DFT results

Compound, Space group, Case, Theory, Result
zinc-blende CdTe, "F-43m, cubic", "arsenic–arsenic complex (AsTe–AsTe), charge state +2", r²SCAN, Bader charge of Te (mean over 2 atoms 5.8 Å from the defect's centre) -0.58 e; Bader charge of Cd (one atom 5.9 Å from the defect's centre) 0.57 e; Bader charge of Te (one atom 6.4 Å from the defect's centre) -0.58 e
zinc-blende GaP, "F-43m, cubic", "vacancy–tellurium complex (VGa–TeP), charge -2, atom: Te with 3 Ga at 2.61 Å, part of the defect", r²SCAN, Bader charge of Te (ground state) -0.32 e